Computed values

Compound	Symmetry	System	Method	Theoretical widest gap near the Fermi level [eV]	Theoretical gap between filled and empty levels [eV]
Br1 F2 Na1	P63/mmc, hexagonal	substitutional I on the Br site (IBr), 1 in 8	PBEsol	1.008	1.008